Computed values

At the GAM level, CuGe2P3 in Cc (remark: doubtful: the gap is so narrow that the bands may be inverted) shows a hole conductivity effective mass (directional harmonic mean) of 0.195 mₑ. Measurements on CuGe2P3 (F-43m) find a hole mass of 0.56 m_e (optical effective mass, p-type, Hall and infrared reflectivity).
According to rVV10, a sheet of ThOPo in P4/nmm (1 layer) has a hole conductivity effective mass (directional harmonic mean) of 0.252 mₑ.
At the DFT-PBEsol level, MgAs₂ in Pna2₁ shows a hole conductivity effective mass (directional harmonic mean) of 0.799 mₑ, a Hill-averaged shear modulus G_H of 16.34 GPa, a Young's modulus (Voigt–Reuss–Hill average) of 43.76 GPa, a highest Gamma-point phonon wavenumber of the calculated cell of 308.4 cm^-1, a ν (Hill average) of 0.339 and a v_L (polycrystal) of 4.321 km/s.
At the DFT (r2SCAN) level, Ta₂Ir₂AlSb in I4̄2d shows a hole conductivity effective mass (directional harmonic mean) of 0.543 mₑ.
According to DFT-PBEsol, Ti₂Si₃C₅ in Cm (remark: doubtful) has a hole conductivity effective mass (directional harmonic mean) of 1.900 mₑ.
At the r2SCAN+D3(BJ)-ATM level, a sheet of Ca2HgBr6 in C2/m (3 layers) (remark: doubtful) shows a hole conductivity effective mass (directional harmonic mean) of 0.886 mₑ.
According to DFT (r2SCAN), Hf₃ZrSe₄H₈ in R3m has a hole conductivity effective mass (directional harmonic mean) of 1.152 mₑ and an excess enthalpy over a mechanical mixture of R3m HfSeH₂ and R3m ZrSeH₂ of -0.375 meV/atom.
According to rVV10, SnGe₂ZnO₄ in Pm has a hole conductivity effective mass (directional harmonic mean) of 0.631 mₑ, a Hill-averaged shear modulus G_H of 16.32 GPa, a Young's modulus (Voigt–Reuss–Hill average) of 41.00 GPa, a highest Gamma-point phonon wavenumber of the calculated cell of 593.8 cm^-1, an excess enthalpy over a mechanical mixture of Pm Sn₃ZnO₄ and Pm Ge₃ZnO₄ of 0.777 meV/atom and a ν (Hill average) of 0.256.
At the rev-vdW-DF2 level, a sheet of SnPS3 in R-3 (2 layers) shows a hole conductivity effective mass (directional harmonic mean) of 0.522 mₑ.
According to DFT-PBEsol, Cs₄ZnCdSb₂H₂ in Pm (remark: doubtful) has a hole conductivity effective mass (directional harmonic mean) of 0.393 mₑ.
According to DFT-PBEsol, In₃GaAl₄As₈ in Pm has a hole conductivity effective mass (directional harmonic mean) of 0.118 mₑ.
According to rVV10, a 2D slab of WMoSeTe₃ in Pmn2₁ (2 layers thick) (remark: doubtful) has a hole conductivity effective mass (directional harmonic mean) of 0.606 mₑ.
At the DFT-PBEsol level, MgZnS₂ in Cm shows a hole conductivity effective mass (directional harmonic mean) of 0.522 mₑ.
According to revTPSS, AuGaS₂ in Ibam has a hole conductivity effective mass (directional harmonic mean) of 0.261 mₑ.
According to TPSS, Ba2SH2 in P-3m1 has a hole conductivity effective mass (directional harmonic mean) of 0.713 mₑ.
At the r2SCAN-L level, Rb₂IBrF₂ in Cmcm shows a hole conductivity effective mass (directional harmonic mean) of 1.838 mₑ.
At the DFT (r2SCAN) level, Tl₂NiBr₄ in P4/mmm (remark: doubtful) shows a hole conductivity effective mass (directional harmonic mean) of 6.653 mₑ.
According to DFT-PBEsol, HfZrTi₂O₈ in I4̄ has a hole conductivity effective mass (directional harmonic mean) of 1.650 mₑ.
At the vdW-DF2 level, Sc₂CF₂ in R3̄m (remark: doubtful) shows a hole conductivity effective mass (directional harmonic mean) of 1.139 mₑ.
According to LDA+U, ZrVO₄F in C2/m (remark: doubtful) has a hole conductivity effective mass (directional harmonic mean) of 5.023 mₑ.
According to DFT-PBEsol, KGeTe₃ in P1̄ (remark: doubtful) has a hole conductivity effective mass (directional harmonic mean) of 0.743 mₑ.
At the r2SCAN+D3(BJ) level, a 2D slab of BiTe₂ in C2/m (1 monolayer) shows a hole conductivity effective mass (directional harmonic mean) of 0.194 mₑ.
At the vdW-DF3-opt1 level, a 2D slab of Mo₃S₃SeTe₂ in Cm (1 monolayer) shows a hole conductivity effective mass (directional harmonic mean) of 0.942 mₑ.
At the DFT (r2SCAN) level, Ac₄CuAg₃O₄SeS₃ in Cm shows a hole conductivity effective mass (directional harmonic mean) of 0.661 mₑ and an excess enthalpy over a mechanical mixture of I4mm Ac₄Cu₄O₄SeS₃ and I4mm Ac₄Ag₄O₄SeS₃ of 9.322 meV/atom.